Within r²SCAN+rVV10 shifted to the HSE06 gap, K2YPuS4 (P2/m) is found to have a long-wavelength refractive index of 2.17, an ε∞ of 4.71, a refractive index at 589 nm of 2.33, a long-wavelength birefringence of 0.188, a Δn(589 nm) of 0.307 and a photon energy at which the direct absorption coefficient reaches 1 μm⁻¹ of 2.32 eV. Within r²SCAN shifted to the HSE06 gap, Ca3Ge2P4 (P2_1/c) is found to have a long-wavelength refractive index of 3.03, an ε∞ of 9.16, a refractive index at 589 nm of 3.71, a long-wavelength birefringence of 0.135, a Δn(589 nm) of 0.257 and a photon energy at which the direct absorption coefficient reaches 1 μm⁻¹ of 2.01 eV. Within r²SCAN+rVV10 shifted to the HSE06 gap, LaAgBr4 (C2/m) is found to have a long-wavelength refractive index of 1.96, an ε∞ of 3.85, a refractive index at 589 nm of 2.02, a long-wavelength birefringence of 0.074, a Δn(589 nm) of 0.087 and an Abbe coefficient of 24. Within r²SCAN shifted to the HSE06 gap, AgMoO2(PO4) (P2_1/c) is found to have a long-wavelength refractive index of 2.08, an ε∞ of 4.31, a refractive index at 589 nm of 2.16, a long-wavelength birefringence of 0.186, a Δn(589 nm) of 0.219 and an Abbe coefficient of 16. ordered FeTe0.75Se0.25 (P1) was studied in r²SCAN+rVV10 shifted to the HSE06 gap, where its long-wavelength refractive index equals 3.40, its ε∞ equals 11.5, its refractive index at 589 nm equals 4.02, its long-wavelength birefringence equals 0.716, its Δn(589 nm) equals 1.339 and its photon energy at which the direct absorption coefficient reaches 1 μm⁻¹ equals 1.50 eV. gold difluoride (AuF2) (Cmce) was studied in r²SCAN+rVV10 shifted to the HSE06 gap, where its long-wavelength refractive index equals 2.32, its ε∞ equals 5.37, its refractive index at 589 nm equals 2.90, its long-wavelength birefringence equals 0.917, its Δn(589 nm) equals 1.698 and its photon energy at which the direct absorption coefficient reaches 1 μm⁻¹ equals 2.49 eV. Within r²SCAN shifted to the HSE06 gap + SOC, Na2TeI6 (R-3) is found to have a long-wavelength refractive index of 2.58, an ε∞ of 6.67, a refractive index at 589 nm of 3.33, a long-wavelength birefringence of 0.058, a Δn(589 nm) of 0.118 and a photon energy at which the direct absorption coefficient reaches 1 μm⁻¹ of 2.26 eV. Within r²SCAN+rVV10 shifted to the HSE06 gap, UOIBr2 (C2/m) is found to have a long-wavelength refractive index of 2.30, an ε∞ of 5.29, a refractive index at 589 nm of 2.68, a long-wavelength birefringence of 0.461, a Δn(589 nm) of 0.748 and a photon energy at which the direct absorption coefficient reaches 1 μm⁻¹ of 1.65 eV. Within r²SCAN+rVV10 shifted to the HSE06 gap, K4CaBr6 (R-3c) is found to have a long-wavelength refractive index of 1.68, an ε∞ of 2.81, a refractive index at 589 nm of 1.70, a long-wavelength birefringence of 0.003, a Δn(589 nm) of 0.003 and an Abbe coefficient of 36. Within r²SCAN+rVV10 shifted to the HSE06 gap, Ca6As2PBr3 (C2/m) is found to have a long-wavelength refractive index of 2.35, an ε∞ of 5.52, a refractive index at 589 nm of 2.62, a long-wavelength birefringence of 0.046, a Δn(589 nm) of 0.147 and a photon energy at which the direct absorption coefficient reaches 1 μm⁻¹ of 2.40 eV. KNaHgS2 (Cmme) was studied in r²SCAN+rVV10 shifted to the HSE06 gap, where its long-wavelength refractive index equals 2.10, its ε∞ equals 4.41, its refractive index at 589 nm equals 2.21, its long-wavelength birefringence equals 0.231, its Δn(589 nm) equals 0.277 and its Abbe coefficient equals 13. Na3UF7 (Cm) was studied in r²SCAN+U shifted to the HSE06 gap, where its long-wavelength refractive index equals 1.43, its ε∞ equals 2.04, its refractive index at 589 nm equals 1.44, its long-wavelength birefringence equals 0.017, its Δn(589 nm) equals 0.018 and its Abbe coefficient equals 69.